HSE06 predicts that AgYSe2 (R-3m) has a calculated least direct gap of 2.99 eV.